First-principles data

- orthorhombic La2CuO4, Sr_La defect, 1 in 8: PET-OMat-S (machine-learned potential) substitution energy 2.22 eV
- C14 Be2W [P6_3/mmc], Zr_W defect, 1 in 12: DFT (LDA) (remark: doubtful: it includes the strain energy of another functional's geometry) substitution energy 1.39 eV
- ordered Ga0.5Al0.5P [C2], In_Al defect (site 2 of 3), 1 in 9: WC (remark: doubtful: it includes the strain energy of another functional's geometry) substitution energy 0.88 eV
- SiO2 [Pmma], F_O defect (site 2 of 4), 1 in 24: hybrid DFT (HSE06) (remark: doubtful: the cell's symmetry or starting geometry may have kept it from a lower structure) substitution energy 3.62 eV
- Cu2I3 [Cc], Zn_Cu defect (site 2 of 2), 1 in 12: DFT-PBEsol substitution energy -1.08 eV
- SrAgVO4 [P2_1/m], Mo_V defect, 1 in 4: BEEF-vdW (remark: doubtful: it includes the strain energy of another functional's geometry) substitution energy 2.40 eV
- FeCo3Ni8 [P-31m], Cu_Ni defect (next to 3 Fe and 9 Ni), 1 in 24: SevenNet-l3i5 (machine-learned potential) substitution energy 0.22 eV
- Ti5Rh3 [Im-3m], Cu substituting for Rh, 1 in 12: optB88-vdW (remark: doubtful: it includes the strain energy of another functional's geometry) substitution energy 1.58 eV
- D03 Fe3Ge, Cd_Fe defect (next to 8 Fe), 1 in 24: DFT-PBEsol substitution energy 2.37 eV
- Ni3In [P63/mmc], Cu substituting for Ni, 1 in 18: hybrid DFT (HSE06) (remark: doubtful: it includes the strain energy of another functional's geometry) substitution energy 0.02 eV
- NiNb2S4Se2, Sb_S defect (next to 3 Nb) in a sheet, 1 in 12: BEEF-vdW (remark: doubtful: it includes the strain energy of another functional's geometry) substitution energy 1.71 eV
- KSnH [P-1], As_Sn defect, 1 in 12: TM (remark: doubtful: it includes the strain energy of another functional's geometry) substitution energy 0.28 eV
- Sc4SbTe3 [C2/m], I_Te defect (site 1 of 2), 1 in 18: PET-OMat-S (machine-learned potential) substitution energy 1.03 eV
- TmNi4Au [F-43m], Ag_Au defect, 1 in 4: hybrid DFT (HSE06) (remark: doubtful: it includes the strain energy of another functional's geometry) substitution energy -8.10 eV
- Ga2Se2Te [I4_1md], Bi_Ga defect, 1 in 16: DFT-PBEsol substitution energy 1.43 eV
- As2Se3 [C2/m], Nb substituting for As (3-fold site), 1 in 12: PET-OMat-S (machine-learned potential) (remark: doubtful: it includes the strain energy of another functional's geometry) substitution energy -0.75 eV